InCdCsP2 [C2/m]; PBEsol (remark: without LO-TO splitting); ω_max(Γ) 335 cm⁻¹
Ga2PdPtLa [P4/nmm]; PBEsol (remark: without LO-TO splitting); ω_max(Γ) 221 cm⁻¹
Al5Mn2V [I4/mmm]; SevenNet-0 (machine-learned potential) (remark: doubtful: it relaxed to a cell whose proportions differ from the given one's by over 8%; without LO-TO splitting); ω_max(Γ) 307 cm⁻¹
GaZn2Ca3 [P-3m1]; MACE-MPA-0 (machine-learned potential) (remark: without LO-TO splitting); ω_max(Γ) 169 cm⁻¹
Y8Al [I4/mmm]; PBEsol (remark: without LO-TO splitting); ω_max(Γ) 184 cm⁻¹
NiPt2Co2Fe5 [P4mm]; MACE-MPA-0 (machine-learned potential) (remark: without LO-TO splitting); ω_max(Γ) 250 cm⁻¹
VAgSrTe3 [P21/m]; PBEsol (remark: without LO-TO splitting); ω_max(Γ) 207 cm⁻¹
AlZnRhIr [F-43m]; PET-OMAD-S (machine-learned potential) (remark: without LO-TO splitting); ω_max(Γ) 311 cm⁻¹
Ti2MoAl3 [Cmmm]; PET-OMat-S (machine-learned potential) (remark: without LO-TO splitting); ω_max(Γ) 329 cm⁻¹
Al4Ga2Ba [Cmmm]; PBEsol (remark: without LO-TO splitting); ω_max(Γ) 291 cm⁻¹
GaPtLa2 [P21/m]; PBEsol (remark: without LO-TO splitting); ω_max(Γ) 159 cm⁻¹
Cu2Au3 [Immm]; SevenNet-0 (machine-learned potential) (remark: doubtful: it relaxed to a cell whose proportions differ from the given one's by over 8%; without LO-TO splitting); ω_max(Γ) 162 cm⁻¹